Crystal, Symmetry, Theory, Remark, Result
orthorhombic Er3Ru4Si12, Cmce, r2SCAN, -, C11 319 GPa; C12 90.3 GPa; C13 89.9 GPa; C22 312 GPa; C23 66.6 GPa; C33 313 GPa
rhombohedral Ba2Pt, R-3m, r2SCAN+rVV10, -, mean Bader charge on barium atoms 0.88 e; mean Bader charge on platinum atoms -1.75 e
orthorhombic TiMo3B4, Amm2, r2SCAN, -, incompressibility 300 GPa
monoclinic Hf3FeGe3, C2/m, r2SCAN, -, calculated bandgap 0.00 eV
cubic Ba3Ni4In4, I-43m, r2SCAN, -, mean Bader basin volume V_Bader of Ba 27.6 Å^3; mean Bader basin volume V_Bader of Ni 17.1 Å^3; mean Bader basin volume V_Bader of In 28.8 Å^3
ScNb6Sn5, R-3m, r2SCAN, -, "real part of the relative permittivity at 633 nm 3.0; optical dielectric constant (imaginary part, 633 nm) 19"
NdBi, Fm-3m, r2SCAN+rVV10, "metallic, and in good metals electrons carry most of the heat", B/G 1.67; longitudinal sound velocity v_L 3.44 km/s; speed of sound (transverse waves) 1.99 km/s; average elastic wave velocity v_m 2.21 km/s; Debye temp. 203 K; minimum lattice contribution to the thermal conductivity 0.39 W/(m·K)
tetragonal ScPt5Ga, P4/mmm, r2SCAN, "metallic, and in good metals electrons carry most of the heat", B/G 2.42; longitudinal sound velocity v_L 4.38 km/s; speed of sound (transverse waves) 2.26 km/s; average elastic wave velocity v_m 2.53 km/s; Debye temp. 298 K; minimum lattice contribution to the thermal conductivity 0.78 W/(m·K)